Simulation summary

We ran DFT (r2SCAN) on CsAlS2 (cesium aluminum sulfide) [I4/mcm, tetragonal] and found that its formation enthalpy is -1.4 eV atom⁻¹.
When BiInO4 (bismuth indium oxide) [Cmmm, orthorhombic] is calculated with r²SCANh, the formation enthalpy is -1.3 eV atom⁻¹.
When Zr2AlN (zirconium aluminum nitride) [P63/mmc, hexagonal] is calculated with DFT (r2SCAN), the formation enthalpy is -1.2 eV atom⁻¹.
When KSn3As3 (potassium tin arsenide) [Pnma, orthorhombic] is calculated with r²SCAN+rVV10, the formation enthalpy is -0.3 eV atom⁻¹.